Within PBEsol, CdZnAg2Pd4 (space group P4/mmm) (remark: without LO-TO splitting) is found to have a highest Γ-point phonon frequency of 214 1/cm.
Pb2H6Zn (space group P2_1/c) was studied in optB88-vdW (remark: without LO-TO splitting), where its highest Γ-point phonon frequency equals 1718 1/cm.
Ni3Mo (space group P6_3/mmc) was studied in HSE06 (remark: without LO-TO splitting), where its highest Γ-point phonon frequency equals 267 1/cm.
Within MEAM (force field), CuAg7 (space group R-3m) (remark: without LO-TO splitting) is found to have a highest Γ-point phonon frequency of 204 1/cm.
Within r2SCAN, Ga2Y2ScN5 (space group Imm2) (remark: without LO-TO splitting) is found to have a highest Γ-point phonon frequency of 665 1/cm.
Within MACE-MPA-0 (machine-learned potential), NiZrTiSi3 (space group Amm2) (remark: without LO-TO splitting) is found to have a highest Γ-point phonon frequency of 403 1/cm.
CCl3F3Si (space group C2/m) (under an applied pressure of 1 GPa) was studied in SevenNet-l3i5+D3(BJ) (machine-learned potential) (remark: without LO-TO splitting), where its highest Γ-point phonon frequency equals 1134 1/cm.
Within PET-OMat-S (machine-learned potential), Si2HfVN4 (space group R3m) (remark: without LO-TO splitting) is found to have a highest Γ-point phonon frequency of 680 1/cm.
Al4NPAs2 (space group P-4m2) was studied in GFN1-xTB (tight binding) (remark: without LO-TO splitting), where its highest Γ-point phonon frequency equals 437 1/cm.
ZrP (space group P6_3/mmc) was studied in PBEsol (remark: without LO-TO splitting), where its highest Γ-point phonon frequency equals 359 1/cm.
Within PBEsol, Au4AgGa (space group Cmmm) (remark: without LO-TO splitting) is found to have a highest Γ-point phonon frequency of 162 1/cm.
Rb4RuO4 (space group C2/m) was studied in MACE-MPA-0 (machine-learned potential) (remark: without LO-TO splitting), where its highest Γ-point phonon frequency equals 599 1/cm.